First-principles data

Crystal	Symmetry	Functional	Volume [Å³/atom]
GeGaSbSe	P3m1	rVV10	28.1